Formula, Case, Method, Remark, Result
amorphous 1:4:1 indium-gallium-zinc oxide, "O atom (bonded to 2 In, 1 Ga and 1 Zn; to 2 In and 1 Ga without the defect; 2.66 Å from the defect) at interstitial H (charge -1; as H on metal; nearest metals In at 1.8 Å, In at 3.0 Å, Ga at 3.1 Å, Ga at 3.2 Å and Ga at 3.2 Å)", LAK on r²SCAN geometries, such values missed their lab check; a learned potential made the glass; usually not the lowest form at this charge; includes a lasting rearrangement of the glass, C_Q(¹⁷O) -2.33 MHz
a-InZnO (In:Zn = 5:1), "O atom (bonded to 1 In and 3 Zn; 2.89 Å from the defect) at an O vacancy holding two H (charge +2; as one H on metal and a hydroxyl; the missing O was bonded to 2 In and 1 Zn; nearest metals Zn at 1.8 Å, In at 2.2 Å, In at 2.5 Å, In at 3.4 Å and In at 3.4 Å)", LAK on r²SCAN geometries, "such values missed their lab check; a learned potential made the glass; the sign means little, as η is near 1", C_Q(¹⁷O) -2.36 MHz
a-InGaO (In:Ga = 1:5), "O atom (bonded to 2 Ga; 2.91 Å from the defect) at an O vacancy holding one H (charge -1; as H on metal; the missing O was bonded to 1 In and 2 Ga; nearest metals Ga at 1.4 Å, Ga at 1.6 Å, In at 2.4 Å, Ga at 2.8 Å and Ga at 3.4 Å)", DFT (r2SCAN), "such values missed their lab check; a learned potential made the glass; metals trap two of the electrons, and in HSE06 such forms are almost never as stable as charge +1", C_Q(¹⁷O) 4.08 MHz; η (EFG) 0.79
amorphous 3:1:1 indium-gallium-zinc oxide, "O atom (bonded to 2 In and 1 Zn; 3.18 Å from the defect) at interstitial H (charge +1; as a hydroxyl; nearest metals In at 2.6 Å, In at 2.6 Å, In at 2.6 Å, Ga at 2.7 Å and In at 2.8 Å)", DFT (r2SCAN), such values missed their lab check; a learned potential made the glass; includes a lasting rearrangement of the glass, C_Q(¹⁷O) 5.26 MHz; η (EFG) 0.52
a-GaZnO (Ga:Zn = 5:1), "O atom (bonded to 2 Ga and 2 Zn; 3.56 Å from the defect) at interstitial H (charge +1; as a hydroxyl; nearest metals Ga at 2.4 Å, Zn at 2.6 Å, Ga at 2.6 Å, Zn at 3.1 Å and Ga at 3.1 Å)", HSE06 on r²SCAN geometries, "such values missed their lab check; a learned potential made the glass; includes a lasting rearrangement of the glass; the sign means little, as η is near 1", C_Q(¹⁷O) 3.37 MHz
amorphous Ga-Zn oxide (Ga:Zn = 1:5), "O atom (bonded to 4 Zn at 1.93 to 2.08 Å), defect-free, quenched sample 7", r²SCAN with semicore states, such values missed their lab check; a learned potential made the glass, C_Q(¹⁷O) 3.96 MHz
amorphous 10:1:1 indium-gallium-zinc oxide, "O atom (bonded to 3 In and 1 Ga; 3.20 Å from the defect) at an O vacancy holding one H (charge +1; as H on metal; the missing O was bonded to 2 In and 1 Ga; nearest metals In at 1.8 Å, In at 2.2 Å, Ga at 2.8 Å, In at 3.2 Å and In at 3.6 Å)", LAK on r²SCAN geometries, "such values missed their lab check; a learned potential made the glass; the sign means little, as η is near 1", C_Q(¹⁷O) 4.22 MHz
amorphous In-Ga oxide (In:Ga = 1:2), "O atom (bonded to 2 In and 1 Ga; 2.94 Å from the defect) at an O vacancy holding one H (charge -1; as H on metal; the missing O was bonded to 2 In and 1 Ga; nearest metals Ga at 1.6 Å, In at 2.4 Å, In at 2.5 Å, Ga at 3.2 Å and Ga at 3.4 Å)", HSE06 on r²SCAN geometries, "such values missed their lab check; a learned potential made the glass; metals trap two of the electrons, and in HSE06 such forms are almost never as stable as charge +1; includes a lasting rearrangement of the glass", C_Q(¹⁷O) 5.37 MHz
amorphous In-Ga oxide (In:Ga = 2:1), "O atom (bonded to 3 In and 2 Ga; 2.93 Å from the defect) at interstitial H (charge +1; as a hydroxyl; nearest metals Ga at 2.6 Å, In at 2.7 Å, In at 2.8 Å, In at 2.8 Å and Ga at 3.1 Å)", HSE06 on r²SCAN geometries, such values missed their lab check; a learned potential made the glass, C_Q(¹⁷O) -2.32 MHz
a-InGaO (In:Ga = 1:1), "O atom (bonded to 3 In and 1 Ga; 2.33 Å from the defect) at an O vacancy holding one H (charge -1; as H on metal; the missing O was bonded to 3 In and 1 Ga; nearest metals Ga at 1.7 Å, In at 2.0 Å, In at 2.4 Å, In at 2.7 Å and In at 2.9 Å)", DFT (r2SCAN), "such values missed their lab check; a learned potential made the glass; the structure isn't a minimum in HSE06; it may ionize in a larger cell; metals trap two of the electrons, and in HSE06 such forms are almost never as stable as charge +1", C_Q(¹⁷O) -1.65 MHz; η (EFG) 0.58
amorphous 1:1:2 indium-gallium-zinc oxide, "O atom (bonded to 4 Zn; 3.81 Å from the defect) at an O vacancy with one H 2.2 Å away (charge -1; as H on metal; the missing O was bonded to 2 Ga and 1 Zn; the metals nearest to the vacant site are Ga at 1.6 Å, Zn at 1.7 Å, Ga at 2.7 Å, Zn at 3.1 Å and Zn at 3.2 Å)", LAK on r²SCAN geometries, "such values missed their lab check; a learned potential made the glass; metals trap two of the electrons, and in HSE06 such forms are almost never as stable as charge +1; includes a lasting rearrangement of the glass", C_Q(¹⁷O) -2.15 MHz
a-InZnO (In:Zn = 1:2), "O atom (bonded to 4 Zn; 3.47 Å from the defect) at an O vacancy (charge 0; the missing O was bonded to 3 Zn; nearest metals Zn at 1.5 Å, Zn at 1.7 Å, Zn at 1.7 Å, Zn at 2.9 Å and Zn at 3.2 Å)", DFT (r2SCAN), such values missed their lab check; a learned potential made the glass, C_Q(¹⁷O) 2.17 MHz; η (EFG) 0.77